Simulation summary

PBEsol on HSE06 geometries run on zinc-blende GaAs (space group F-43m), Ga on As's site next to N on As's site, charge 0, spin 1, about Cs symmetry, nucleus: Ga with 3 As at 2.44 to 2.45 Å and 1 Ga at 2.59 Å, 2.59 Å from the atom with the most spin, mean of 2 alike (remark: the ground state is unsure) finished: spin density integrated over the atom's Voronoi cell = 0.197 electrons